| Crystal | Space group | Method | Fermi-level density of states [per eV per atom] |
|---|---|---|---|
| Y2ScZrP4 | P2/m | r2SCAN | 0.20 |
| Ca1 In4 La1 | F4̄3m | r2SCAN | 0.70 |